Σ3 (112)[1-10] symmetric tilt grain boundary in L12 Al3Sc by DFT (r2SCAN) (remark: not checked against measurements; the cut leaves faces that lie above the crystal's plain ones) => ideal work of separation 2.40 J/m2
(334) symmetrical tilt grain boundary with a Σ17 misorientation about [1-10] in face-centred cubic iridium by RPBE (remark: not checked against measurements) => ideal work of separation 3.29 J/m2
Σ51 (551)[1-10] symmetric tilt grain boundary in CsCl-type RhAl by RPBE (remark: not checked against measurements) => ideal work of separation 2.33 J/m2
the Σ33 (714)[11-2] symmetric tilt grain boundary in bcc Ta by DFT (r2SCAN) (remark: not checked against measurements; may depend on the cell's size) => ideal work of separation 4.17 J/m2
Σ11(332)[1-10] STGB in bcc Fe by DFT (r2SCAN) (remark: not checked against measurements; r2SCAN probably overstates its magnetism) => ideal work of separation 4.09 J/m2
(10-14)[1-210] symmetric tilt grain boundary in hcp Os by RPBE (remark: not checked against measurements) => ideal work of separation 4.58 J/m2
Σ59 (553)[1-10] symmetric tilt grain boundary in rock-salt HfN by RPBE (remark: not checked against measurements; a lower structure may exist; the cut leaves faces that lie above the crystal's plain ones; may depend on the cell's size) => ideal work of separation 2.81 J/m2
Σ5 (210)[001] symmetric tilt grain boundary in rock-salt ZrN by DFT (r2SCAN) (remark: not checked against measurements) => ideal work of separation 2.58 J/m2